First-principles data

Ni₃AuH (space group Pm3̄m); DFT (r2SCAN) (remark: the magnetic order is undecided); maximum on-site magnetic moment: 0.48 μ_B; μ_0M_s: 0.00 T; spin polarization ratio at the Fermi energy (absolute value): 0.00 %; energy gain of the FM state over the most stable alternative spin configuration: -3 meV per magnetic atom